Formula, Space group, Case, expt., Method, Remark, Heat of formation [eV/atom]
LaSc2BiO6, Pmm2, -, -, PBEsol, -, -2.98
monoclinic ordered Hf0.5Zr0.5N, "C2/m, No. 12", -, -, r2SCAN, -, -2.00
tetragonal Cs2Na2PBr, "P4mm, No. 99", -, -, AM05, doubtful: it includes the strain energy of another functional's geometry, -0.87
orthorhombic HfWO4 (hafnium tungsten oxide), "Cmmm, No. 65", -, -, PBE, -, -2.45
Sn2SiGe7, Cm, -, -, r2SCAN, -, 0.05
monoclinic Sn2GeSe6, "C2/m, No. 12", "2D sheet, 1-layer-thick film", -, r2SCAN+D3(BJ), -, -0.26
HfSnS4, Imma, -, -, PBEsol, doubtful: it includes the strain energy of another functional's geometry, -0.96
orthorhombic TiOBr, "Pmmn, No. 59", "2D sheet, 1-layer-thick film", -, SevenNet-0 (machine-learned potential), doubtful: it includes the strain energy of another functional's geometry, -2.22
tetragonal SnPbSi2Ge4, "I-4, No. 82", -, -, PET-OMAD-S (machine-learned potential), -, 0.10
osbornite (TiN), -, -, "formation enthalpy = -338 kJ/mol (cubic, 298 K)", PBE, -, -1.70
monoclinic intermetallic Co5NiCu2, "P2/m, No. 10", -, -, PET-OMat-S (machine-learned potential), -, 0.07
monoclinic HfPtSSe3, "Cm, No. 8", "2D sheet, 1-layer-thick film", -, PBE+D3(BJ), -, -0.74
monoclinic TaMoS2Se2, "Pm, No. 6", "2D sheet, 1-layer-thick film", -, PBEsol, doubtful: it includes the strain energy of another functional's geometry, -0.88
hexagonal BaS (barium sulfide), "P6_3/mmc, No. 194", -, "BaS (NaCl type, Fm-3m): formation enthalpy = -443.5 kJ/mol (298 K)", PBE, doubtful: it includes the strain energy of another functional's geometry, -2.01
Ti3W3Al2C4, P-3m1, -, -, PBEsol, doubtful: it includes the strain energy of another functional's geometry, -0.56
α-PbO2-type SnO2, "Pbcn, No. 60", -, "SnO2 (rutile, P42/mnm): formation enthalpy = -138.8 kcal/mol", PBE, -, -1.62
orthorhombic YSc2N3 (yttrium scandium nitride), "Immm, No. 71", -, -, LDA, doubtful: it includes the strain energy of another functional's geometry, -2.44
orthorhombic ordered Mg0.25Zn0.75F2, "Immm, No. 71", -, -, vdW-DF-cx, doubtful: it includes the strain energy of another functional's geometry, -2.66
MgSiO3, C2/m, -, "MgSiO3 (enstatite, Pbca): formation enthalpy = -1549 kJ/mol (298 K)", vdW-DF, doubtful: it includes the strain energy of another functional's geometry, -2.85
W2MoS3Se3, Cm, -, -, SCAN, doubtful: it includes the strain energy of another functional's geometry, -0.72
CaSnO3, R-3, -, -, r2SCAN+D3(BJ), doubtful: it includes the strain energy of another functional's geometry, -2.53
monoclinic Al2GaP3O12, "C2, No. 5", -, -, PBEsol, doubtful: it includes the strain energy of another functional's geometry, -2.44
cubic intermetallic Cu3PtAl12, "Im-3m, No. 229", -, -, PBE, -, -0.16
monoclinic In3GaAl2As6 (indium gallium aluminum arsenide), "Pm, No. 6", -, -, r2SCAN, -, -0.46